| Compound | Symmetry | Case | Functional | Remark | Result |
|---|---|---|---|---|---|
| Hf2 S7 Se1 V2 | P3m1, #156 | - | DFT-r2SCAN | - | density of states within about 0.4 eV of the Fermi level 0.341 states/eV per atom; spin polarisation near the Fermi level 81.32 %; largest spin moment on one atom 1.211 μB |
| VPtTe4 | P2/m | - | vdW-DF-cx | - | density of states within about 0.2 eV of the Fermi level 0.611 states/eV per atom; spin polarisation near the Fermi level 47.26 %; largest spin moment on one atom 1.567 μB |
| Ge1 Hf1 O8 Ti2 | P422, #89 | at 20 GPa | DFT-PBE | - | lattice constant a 4.849 Å; lattice constant c 4.760 Å; density 7.043 g/cm³; mean distance to the nearest neighbour 1.902 Å; shortest distance from Hf to its first shell of neighbours 2.126 Å; longest distance from Hf to its first shell of neighbours 2.126 Å |
| CsHgSbSe3 | Cmc21 | +2% biaxial strain in the (100) plane, other dimensions held | PET-OMat-S (machine-learned potential) | - | energy relative to the unstrained cell 2.376 meV/atom; mean in-plane stress, positive in tension 0.528 GPa |
| Ga1 Hg1 In1 Se4 | Aem2, #39 | at 1 GPa | MACE-MPA-0 (machine-learned potential) | - | volume 28.0 Å³ per atom |
| Mn2 O9 Os2 | Fdd2, #43 | - | PBE+U | - | volume 13.1 Å³ per atom |
| fluorite IrO$_2$ | Fm-3m, #225 | - | DFT-r2SCAN | doubtful | energy relative to the Pa-3 structure 350.0 meV/atom |
| K5AgSe3 | P-62m | - | DFT-PBEsol | - | calculated band gap 1.05 eV |
| Cs3BrI2 | P4/mmm | - | DFT-PBEsol | - | elastic constant C13 7.14 GPa; elastic constant C33 27.00 GPa; elastic constant C44 6.91 GPa |
| C1 Si9 | R3m, #160 | - | MACE-MPA-0 (machine-learned potential) | - | lowest optical phonon at the zone centre (negative if imaginary) 78.26 cm⁻¹ |
| SnGe3O8 | Pmmm | -3% biaxial strain in the (001) plane | PET-MAD-S 1.6 (machine-learned potential) | - | volume 9.5 Å³ per atom |
| Hf1 O6 Pb2 Ti1 | Pmm2, #25 | +2.4% (001) biaxial strain, out-of-plane dimension fixed | DFT-PBE | - | energy relative to the unstrained cell 13.82 meV/atom; mean in-plane stress, positive in tension 6.555 GPa |
| O6 Sr2 Ti1 Zr1 | P4/mmm, #123 | - | DFT-PBEsol | - | calculated smallest direct gap 2.396 eV |
| C1 Ge4 Pb3 Sn2 | R3m, #160 | - | PET-MAD-S 1.6 (machine-learned potential) | - | volume 28.2 Å³ per atom |
| O8 Si1 Sn3 | P2, #3 | - | rigid-ion Morse (force field) | without LO-TO splitting | highest zone-center phonon frequency 875 cm⁻¹ |
| Gd1 Ge1 Ni5 | P6$_3$/mmc, #194 | - | PBE+U | - | largest spin moment on one atom 6.900 μB |